Calculated properties

Formula, System, Functional, Hirshfeld charge of the Ga atom (in the top atomic layer) [e], Hirshfeld charge of the Ga atom (in the second atomic layer) [e], Hirshfeld charge of the Ga atom (in the third atomic layer (between the dimer rows)) [e], Hirshfeld charge of the Ga atom (in the third atomic layer (under a dimer row)) [e], Hirshfeld charge of the Ga atom (in the fourth atomic layer (between the dimer rows)) [e], Hirshfeld charge of the Ga atom (in the fourth atomic layer (under a dimer row)) [e]
"2×1-reconstructed, hydrogen-passivated silicon (001) surface under −3.0% epitaxial strain", "neutral Ga atom on Si's site, lateral cell size 2.22 nm²", r2SCAN+rVV10, 0.08, 0.00, 0.01, 0.00, 0.00, -0.01